An O atom (neighbours Ga at 1.86 Å (which has 4 O), Zn at 2.00 Å (3 O), Zn at 2.06 Å (4 O), In at 2.32 Å (6 O)) in InGaZnO4 in a low-density amorphous state at 4.75 g/cm³ (undefected host, quenched structure no. 8, broadening width 1 eV, energies corrected to reproduce the experimental peak in ZnO) was studied in LAK with a full core hole on r2SCAN geometries (remark: such values missed their lab check; a learned potential made the glass), where its oxygen K-edge XAS onset (0.25 Mb cross-section threshold) equals 532.00 eV, its intensity-weighted mean energy of the O K-edge absorption (528–548 eV) equals 538.47 eV and its photon energy at the only peak of the oxygen K-edge X-ray absorption spectrum equals 537.7 eV.

Within TASK, interstitial O near the interface of SiO2 on the polar faces of 4H-SiC (model 3) (0.7 Å into the amorphous SiO2 from interface 1, the Si face, (0001), of 4H-SiC against SiO2, bonded to 1 C + 1 Si at charge +2, bonded to 2 Si at charge -2) (remark: one site in one model; a metastable level in HSE06; the same calculation in HSE06 missed its lab check) is found to have a (+2/+1) charge transition level above the VBM of 4H-SiC of 0.21 eV.

A Ti atom (bonded to 4 O, and to N of the surface) of intact adsorbed Ti(OMe)4 on NH2- and NH-covered beta-phase Si3N4(0001) (6.0 and 6.0 per nm², respectively) (at a coverage of 0.67/nm²) was studied in r2SCAN ΔSCF on r2SCAN+rVV10 geometries (remark: not checked against measurements; less sure for a transition metal in a compound), where its initial-state part of the Ti 2p3/2 shift (relative to Ti bonded to 4 O in gaseous Ti(OMe)4) equals -0.23 eV.

Within r2SCAN+rVV10, the etch step CF3I(g) → CF3 (on 1 O and 1 Ti) + I (on 1 Ti) (CF3I breaking its C-I bond) on clean anatase TiO2(101) surface (simulation cell of 1.16 nm²) is found to have a zero-point contribution to the activation barrier measured from the adsorbed reactant of -0.04 eV, a ZPE correction to ETS (referenced to the separated reactants) of -0.02 eV, a zero-point vibrational energy (ZPVE) correction to the pre-reaction adsorption energy of 0.02 eV and a zero-point energy correction to the reaction energy relative to the separated reactants of 0.04 eV.

Within r2SCAN on HSE06 geometries, B on Al's site next to Ga on Al's site in wurtzite AlN (P63mc) (charge +1, spin 1/2, about C1 symmetry, nucleus: Al with 4 N at 1.86 to 1.88 Å, 1.88 Å from the atom with the most spin, the lower in isotropic coupling's size of 2 such) is found to have a spin density integrated over the atom's Voronoi cell of -0.002 electrons.

the gas-phase silylation Sc(Me-amd)Cp2 + Si2H6 → Sc(SiH3)Cp2 + SiH3N(C(CH3)(NCH3))(CH3) (Me-amd: N,N'-dimethylacetamidinate) was studied in r2SCAN-D4//ωB97X-D3(BJ) (remark: not checked against measurements), where its ΔrH(298 K) equals 139.4 kJ/mol.

An O atom (bonded to 1 In, 1 Ga and 2 Zn; to 1 Ga and 2 Zn without the defect; 3.06 Å from the defect) at an O vacancy holding one H (charge +1; as H on metal; the missing O was bonded to 1 In, 1 Ga and 2 Zn; nearest metals Ga at 1.9 Å, Zn at 2.3 Å, In at 2.5 Å, Zn at 2.6 Å and Ga at 3.2 Å) in amorphous indium gallium zinc oxide with an atomic ratio of In:Ga:Zn = 3:2:1 was studied in r²SCAN (remark: such values missed their lab check; a learned potential made the glass; includes a lasting rearrangement of the glass), where its C_Q (e²qQ/h) of ¹⁷O equals 3.77 MHz and its ηQ equals 0.42.

Manganese replacing zirconium (Mn_Zr) in monoclinic zirconium(IV) oxide (P2_1/c) (Q = -1, S = 2, ~C1) was studied in DD-PBE0 on HSE06 geometries, where its total manganese spin population equals 3.82 electrons, its total oxygen spin population equals 0.14 electrons and its total zirconium spin population equals 0.04 electrons.

Within r2SCAN+rVV10//rev-vdW-DF2, the reaction AlClI* → AlI* + Cl* on Al-terminated Ni2Al3(10-11) (remark: the same calculation in rev-vdW-DF2 missed its lab check) is found to have an Ea from the adsorbed reactant of 0.18 eV.

Within ωB97X-D3(BJ), RhCl3 + (CH3)3CNH2 → Rh((CH3)3CNH)Cl2 + HCl (protonolysis, gas phase) (remark: a ground state's spin is unsure) is found to have an entropy of activation along the spin-triplet route from free reactants at 298 K (1 bar standard state) of -158.7 J/(mol K) and a ΔZPE‡ relative to separated reactants (triplet path) of -9.6 kJ/mol.

Within optB88-vdW//rev-vdW-DF2, the surface reaction CoCl2* + SiI3* ⟶ CoCl* + SiClI3* on the Co/Si-terminated CoSi2(110) slab (remark: this method puts whole depositions too far uphill) is found to have a reaction energy with each species adsorbed separately of 0.36 eV.

An O atom (bonded to 2 In and 2 Zn; 3.31 Å from the defect) at interstitial H (charge -1; as a hydroxyl; nearest metals Zn at 2.4 Å, Zn at 2.5 Å, Zn at 2.7 Å, Zn at 2.8 Å and In at 2.8 Å) in amorphous In-Zn oxide (In:Zn = 1:5) was studied in LAK on r2SCAN geometries (remark: such values missed their lab check; a learned potential made the glass; it may ionize in a larger cell; metals trap two of the electrons, and in HSE06 such forms are almost never as stable as charge +1; includes a lasting rearrangement of the glass), where its C_Q (e²qQ/h) of ¹⁷O equals 1.56 MHz.

Within r2SCAN+rVV10, hydroxylated wurtzite ZnO(0001) (5.6 bridging OH per nm²) with adsorbed RuO4 (intact molecule, surface coverage 0.92 nm^-2) (remark: the gap nearly closes, so it's sensitive to the cell and method; the slab has an unscreened polarization field; a bond of the surface opens) is found to have a minimum O-Zn distance between adsorbate O and surface Zn of 2.08 angstrom, a minimum H-bond length, surface O-H···O (H···acceptor distance) of 2.28 angstrom and a largest change in ruthenium-oxygen bond length on adsorption of 0.067 angstrom.

Within PBE0-D3(BJ)//ωB97X-D3(BJ), the gas-phase dissociative electron attachment e⁻ + Mg(OH)(hfac) → Mg(hfac) + OH⁻ (hfac: hexafluoroacetylacetonato) (remark: not checked against measurements) is found to have a 0 K thermochemical threshold energy of 3.00 eV.

A surface Mo atom (bonded to 10 Mo, and to 2 C and O of the adsorbate; 0.2 Å above the adsorbate-free surface's top heavy atom) beside the adsorbed product of the step CCTBA → CO* + C11H10Co2O5* (CCTBA dissociates at its Co-C bond) on bare Mo(110) (coverage 0.89 per nm²) was studied in r2SCAN on r2SCAN+rVV10 geometries (remark: the product may have lower forms), where its Q_Bader of Mo (ground state) equals 0.54 e and its q_Bader(Mo) with the core hole (hole charge included) equals 0.08 e.

Within PBEsol on rescaled r2SCAN geometries, an extra O atom in amorphous W50Si20N30 (mean over cells, without zero-point energy) (remark: not checked against measurements; an unconverged hop may be higher; for H in metallic glasses such barriers are mostly above the measured ones; a learned potential made the glass) is found to have a per-atom activation energy of the permeation coefficient with spin-triplet O2 gas as the reference of -0.63 eV and an activation barrier for diffusion of 2.56 eV.